PBEsol gives Cs4F3H in Pm-3m, #221 a static εr of 9.9.

PBEsol gives Al3AsP2 in Imm2, #44 a static εr of 10.9.

PBEsol predicts that Al2GaN4Sc in R-3m, #166 has a static εr of 32.9.

PBEsol predicts that AlB2N2P in I-4m2 (remark: doubtful) has a static εr of 11.4.